SiO<sub>2</sub> on (001) silicon, O atom (bonded to 2 Si at 1.61 to 1.62 Å with an angle of 136°; 3.6 Å from the defect's centre; 0.3 Å into the Si from the interface) at B on Si's site with added H (charge 0; 3.5 Å into the Si from the interface) in a stack by HSE06 ΔSCF (remark: atoms' shifts narrowly missed their lab check; one small model of the interface) => defect-induced shift in the O 1s binding energy of the same atom 0.10 eV
amorphous GaZnO_x (Ga/Zn = 1/5), O atom (neighbours Ga at 1.80 Å (which has 3 O), Zn at 2.06 Å (4 O), Zn at 2.11 Å (4 O), Zn at 2.16 Å (4 O); 2.41 Å from the defect) at an O vacancy (charge +2; the missing O was bonded to 2 Ga and 1 Zn; nearest metals Ga at 1.9 Å, Zn at 2.2 Å, Zn at 3.3 Å, Zn at 3.5 Å and Zn at 3.5 Å) by r2SCAN ΔSCF (remark: not checked against measurements; a learned potential made the glass; includes a lasting rearrangement of the glass; without the cell's charged background, about 0.2 eV higher per unit of positive charge) => O 1s binding energy relative to the average for oxygen in the defect-free film 0.56 eV
amorphous InGaZnO_x (In/Ga/Zn molar ratio 1/2/1), O atom (neighbours Ga at 1.82 Å (which has 4 O), Ga at 1.85 Å (4 O), Zn at 1.97 Å (4 O)), quenched, defect-free, sample ID 5 by HSE06 ΔSCF on r2SCAN geometries (remark: not checked against measurements; a learned potential made the glass) => O 1s binding energy relative to the average for oxygen in the defect-free film 0.01 eV
HfO<sub>2</sub> on Si(110) with an interfacial SiO<sub>2</sub> layer, O atom (bonded to 2 Si at 1.62 to 1.65 Å with an angle of 140°; 4.4 Å from the defect's centre; 0.6 Å into the amorphous SiO2 from the Si/SiO2 interface at the channel's lower face) at interstitial H (charge -1; 0.6 Å into the amorphous SiO2 from the SiO2/HfO2 interface nearest the channel's lower face) in a stack by HSE06 ΔSCF (remark: atoms' shifts narrowly missed their lab check; one small model of the interface) => O 1s core-level shift relative to the mean binding energy inside the defect-free amorphous SiO<sub>2</sub> on the channel's upper face -0.97 eV
amorphous In-Ga-Zn oxide (In:Ga:Zn = 3:2:1), O atom (of a hydroxyl; neighbours Ga at 1.98 Å (which has 4 O), In at 2.17 Å (6 O); H at 0.978 Å; 0.98 Å from the defect) at interstitial H (charge -1; as a hydroxyl; nearest metals Ga at 2.4 Å, In at 2.5 Å, In at 2.8 Å, In at 3.0 Å and In at 3.6 Å) by r2SCAN ΔSCF (remark: a learned potential made the glass; it may ionize in a larger cell; metals trap two of the electrons, and in HSE06 such forms are almost never as stable as charge +1; without the cell's charged background, about 0.2 eV higher per unit of positive charge) => O 1s binding energy relative to the average for oxygen in the defect-free film 2.04 eV
amorphous SiO2 on amorphous InGaZnO4, O atom (bonded to 1 H at 0.99 Å, 1 Si at 1.69 Å and 1 Zn at 2.05 Å; bonded to the added H; 0.2 Å into the amorphous InGaZnO4 from the interface) at an O vacancy with added H and F (charge +2; 0.3 Å into the amorphous InGaZnO4 from the interface) in a stack by HSE06 ΔSCF (remark: atoms' shifts narrowly missed their lab check; one small model of the interface; includes a wider rearrangement of the stack) => O 1s core-electron binding energy shift (ΔCEBE), zeroed at the interior average of the amorphous InGaZnO<sub>4</sub> film without the defect 3.61 eV
4H-SiC(11-20)/SiO<sub>2</sub> interface structure, O atom (bonded to 2 Si at 1.61 to 1.62 Å with an angle of 116°; 4.1 Å from the defect's centre; 1.4 Å into the amorphous SiO2 from the interface) at Si on C's site (charge 0; 2.0 Å into the 4H-SiC from the interface) in a stack by HSE06 ΔSCF (remark: atoms' shifts narrowly missed their lab check; one small model of the interface) => defect-induced shift in the O 1s binding energy of the same atom -0.29 eV
monoclinic hafnium dioxide, Br dopant on an O site, charge -1, on the O site with 3 Hf at 2.04 to 2.14 Å, atom: O with 3 Hf at 2.01 to 2.20 Å and 1 Br at 2.60 Å, 2.6 Å from the defect by HSE06 ΔSCF on r2SCAN geometries (remark: such values missed their lab check) => O 1s core-level shift relative to the same site in the perfect crystal -0.68 eV, O 1s core-level binding energy shift relative to the average over O sites in the perfect crystal -0.93 eV